Simulation summary

1. Ta(CH3)3Cl2 on Si-terminated TaSi2(10-12) with 17.7 Ta atoms per nm² preadsorbed, A = 1.53 nm²: rev-vdW-DF2 (remark: the surface itself rearranges; it may split as it lands; the layer has a lower arrangement that the search missed) minimum Ta-Ta bond length between adsorbate and surface 2.71 Å, smallest bond length between C of the adsorbate and Ta of the surface 2.26 Å, smallest bond length between H of the adsorbate and Ta of the surface 2.03 Å, smallest bond length between Cl of the adsorbate and Ta of the surface 2.42 Å, maximum Ta-C bond length within the adsorbate 2.58 Å, d_Ta–H of the adsorbed species 2.15 Å